First-principles data

- AgF (P-6m2): HSE06 computed smallest direct band-gap energy E_g,dir 2.59 eV, computed E_g (with SOC) 1.34 eV, computed SOC-corrected minimum direct gap 2.44 eV; vs experimental value: AgF (Fm-3m): smallest direct gap = 4.63 eV (single crystal, direct transition at zone centre); AgF (rocksalt, Fm-3m): band gap = 2.8 eV (indirect)
- KMnCmWO6 (P2_1, #4): r2SCAN+U m_h* (∥ b) 2.0 m_0, hole effective mass along a 2.1 m_0
- Ga4Ag2Sc3 (C2/m, #12): r²SCAN volume-specific absorption cross-section σ_abs/V of a small sphere in H₂O (400–700 nm) 15 μm²/μm³, volume-specific absorption cross-section σ_abs/V of a small sphere in H₂O (700–1350 nm) 4.8 μm²/μm³
- AlPt4Pd4 (I4/mmm, #139): r²SCAN magnitude of the Al quadrupole coupling constant 1.26 MHz, highest-frequency Al NQR line 0.377 MHz
- CrAl2GaS6 (C2/c, #15): r²SCAN Pugh ratio (K/G) 1.93, longitudinal sound velocity v_L 6.65 km s⁻¹, S-wave velocity V_S 3.68 km s⁻¹, Debye velocity 4.10 km s⁻¹, characteristic Debye temperature Θ 457 K, κ_min 1.1 W/m·K
- Cr2Na2SiS6 (C2/m, #12): r²SCAN m_h* (∥ b) 1.2 m_0, hole effective mass along a 1.8 m_0, effective hole mass along the ab-plane normal 49 m_0
- PtLa2RaO5 (P4/mbm, #127): r²SCAN n-type DOS effective mass 1.3 m_0, conduction-band effective DOS at 300 K 3.8e+19 per cm³, energy separation between the two lowest conduction bands 0.00 eV, hole mass 2.5 m_0, m_dh* 2.9 m_0, valence band effective density of states N_v at 300 K 1.2e+20 per cm³
- In3RuY2 (P6_3/mmc, #194): r²SCAN ρλ along the worst axis 32.0 ×10⁻¹⁶ Ω m²
- AuAgTiMg (F-43m, #216): r²SCAN cell volume per atom 17.1 Å^3/atom
- Ba2P2O7 (Pnma): r²SCAN elastic modulus c11 111 GPa, elastic modulus c12 36.5 GPa, elastic modulus c13 41.1 GPa, elastic modulus c22 101 GPa, elastic modulus c23 38.5 GPa, elastic modulus c33 87.4 GPa
- NaAg2CuCl6 (P1): r2SCAN+U cell volume per atom 23.1 Å^3/atom
- Ag2BaGeTe3S (P1, #1): r2SCAN+rVV10 bulk modulus B 30 GPa
- NiZr6N4 (Cmcm): r²SCAN CIELAB lightness L* 79, redness (a*) 0.00, CIELAB b* (+ yellow, − blue) 9, C* 9
- Fe14WGe (Cmmm, #65): r²SCAN ρλ along the worst axis 23.5 ×10⁻¹⁶ Ω m², transport spin polarisation 37 %
- ScY3Na4S8 (R-3m, #166): r²SCAN occupation n_4d per Y atom 1.8, occupation n_3d per Sc atom 1.5, occupation n_3p per S atom 4.9, S 3p-band center vs. VBM (occupied states) -1.61 eV
- Mn2LiGeO6 (P1, #1): r2SCAN+U n-type DOS effective mass 2.7 m_0, conduction-band effective DOS at 300 K 1.1e+20 per cm³, separation between the lowest conduction band and the next one of the same spin 1.31 eV, hole mass 2.6 m_0, m_dh* 2.5 m_0, valence band effective density of states N_v at 300 K 1e+20 per cm³
- SnAlLa4O (Cmcm, #63): r²SCAN electronic density of states at the Fermi level N(E_F) 0.73 per eV per atom
- ScCuTe2 (C2/m, #12): r2SCAN+rVV10 n-type DOS effective mass 1.6 m_0, conduction-band effective DOS at 300 K 4.9e+19 per cm³, energy separation between the two lowest conduction bands 0.08 eV, hole mass 0.39 m_0, m_dh* 0.49 m_0, valence band effective density of states N_v at 300 K 8.6e+18 per cm³
- Mn2CrV (P4/mmm, #123): r²SCAN electric field gradient (EFG) V_zz at vanadium nuclei 1.46 ×10²¹ V/m², EFG asymmetry parameter η at the V site 0.00, magnitude of the V quadrupole coupling constant 1.84 MHz, highest-frequency V NQR line 0.394 MHz, electric field gradient (EFG) V_zz at chromium nuclei -1.62 ×10²¹ V/m², EFG asymmetry parameter η at the Cr site 0.00
- HfAg2K2Te4 (C222, #21): r2SCAN+rVV10 shifted to the HSE06 gap computed absorption onset energy minus bandgap 0.50 eV, direct absorption edge (α = 10 μm⁻¹) 2.89 eV, absorption coefficient at 589 nm from direct transitions 0.00 per μm, maximum theoretical PV efficiency for a 0.5-micrometer-thick absorber (direct absorption only) 12.3 %
- MgCuAl4 (Cmcm): r²SCAN electric field gradient (EFG) V_zz at magnesium nuclei 1.30 ×10²¹ V/m², EFG asymmetry parameter η at the Mg site 0.72, magnitude of the Mg quadrupole coupling constant 6.27 MHz, highest-frequency Mg NQR line 1.74 MHz, electric field gradient (EFG) V_zz at copper nuclei 0.94 ×10²¹ V/m², EFG asymmetry parameter η at the Cu site 0.00
- Cr2Na2AsSe6 (C2/m, #12): r2SCAN shifted to the HSE06 gap RI (long-wavelength limit) 3.12, clamped-ion dielectric permittivity ε(∞) 9.72, 589 nm refractive index 3.57, birefringence in the long-wavelength limit 0.587, refractive-index anisotropy at 589 nm 0.912, direct absorption edge (α = 1 μm⁻¹) 1.03 eV
- Pd5CoFe2 (Pbam, #55): r²SCAN occupation n_3d per Fe atom 6.4, occupied Fe 3d band center relative to the Fermi level -3.90 eV, occupation n_3d per Co atom 7.7, occupied Co 3d band center relative to the Fermi level -2.53 eV, occupation n_4d per Pd atom 9.3, occupied Pd 4d band center relative to the Fermi level -3.27 eV
- V2TiO6 (C2/m, #12): r2SCAN+U V–O nearest-neighbor distance 1.68 Å, Ti–O nearest-neighbor distance 1.95 Å
- AlCsP2TeS6 (C2, #5): r2SCAN+rVV10 P–S nearest-neighbor distance 2.03 Å, Al–S nearest-neighbor distance 2.43 Å, P–Te nearest-neighbor distance 2.50 Å, Cs–S nearest-neighbor distance 3.64 Å
- ordered Cd0.5Zn0.5Se (I-42d, #122): r2SCAN+rVV10 electric field gradient (EFG) V_zz at cadmium nuclei 2.01 ×10²¹ V/m², EFG asymmetry parameter η at the Cd site 0.00, electric field gradient (EFG) V_zz at zinc nuclei -0.49 ×10²¹ V/m², EFG asymmetry parameter η at the Zn site 0.00, magnitude of the Zn quadrupole coupling constant 1.45 MHz, highest-frequency Zn NQR line 0.435 MHz
- Sn2Ru2LaCa (P4mm, #99): r²SCAN cell volume per atom 24.5 Å^3/atom
- BaIn2As2 (R-3m): r2SCAN+rVV10 interband part of Im ε(ω) at a photon energy of 3 eV 19, interband part of Im ε(ω) at a photon energy of 5 eV 11
- Zr2CAs (P6_3/mmc, #194): r²SCAN occupied As 4p band center relative to the Fermi level -2.92 eV
- Ba4GeSiS8 (Pmc2_1, #26): r2SCAN+rVV10 distance to the convex hull 10 meV per atom, E_coh 4.85 eV/atom, crystal density 4.08 g/cm^3
- MnBeTlS3 (Cmcm, #63): r²SCAN Be–S nearest-neighbor distance 2.12 Å, Mn–S nearest-neighbor distance 2.39 Å, Tl–S nearest-neighbor distance 3.10 Å
- BaAl2 (C2/m): r²SCAN average interband ε₂ between 800 and 2500 nm 19